formula & system & functional & remark & result \\
\hline
Si(110) with a single hydrogen atom chemisorbed on each first-layer silicon atom & etch step (*Si)(*SiH)2SiH + H2O(g) + H2O(g) → (*Si)(*SiH)SiH(OH) + *SiH2 + H2O(g) (H2O breaking the Si-Si chain bond, with a second H2O as the proton's relay), cell area 1.25 nm² & transition-state theory on HSE06-D3(BJ)//r²SCAN+rVV10 with a CCSD(T) cluster correction & r2SCAN+rVV10 missed its lab check on barriers; a lower path may exist & log₁₀[k(25 °C)/s⁻¹] for reaction from the adsorbed complex -27.0; log₁₀[k(250 °C)/s⁻¹] for reaction from the adsorbed complex -11.7; log₁₀[k(600 °C)/s⁻¹] for reaction from the adsorbed complex -3.6 \\
low-cristobalite SiO₂(101) surface with 4.9 F per 100 Å² & etch step (*O)3SiF + Cl(g) → (*O)2SiClF + *O• (Cl• breaking the Si-O back bond, from the Si side), cell area 1.63 nm² & transition-state theory on rev-vdW-DF2//r²SCAN+rVV10 & r2SCAN+rVV10 missed its lab check on barriers; a lower path may exist; semilocal DFT tends to lower or remove radicals' barriers & log₁₀[k(25 °C)/s⁻¹] for reaction from the adsorbed complex -7.0; log₁₀[k(250 °C)/s⁻¹] for reaction from the adsorbed complex 1.4 \\
Ge-terminated Si(001)-(2×1), clean apart from the reaction site, with Ge as the top atomic layer & reaction SnH2* → Sn* + H2(g) (elimination from an adsorbed fragment; the group's H leaves with one of its own H atoms) bridging neighbouring atoms of two dimers in one row (Ge and Ge), 2.36 nm² supercell & transition-state theory on rev-vdW-DF2//r²SCAN+rVV10 & not checked against measurements; the surface rearranged as it relaxed & log k (base 10, s⁻¹) relative to the beginning of the reaction pathway, T = 400 °C 7.3; log k (base 10, s⁻¹) relative to the beginning of the reaction pathway, T = 600 °C 8.6; log k (base 10, s⁻¹) relative to the beginning of the reaction pathway, T = 800 °C 9.5; log k (base 10, s⁻¹) relative to the beginning of the reaction pathway, T = 1000 °C 10.0 \\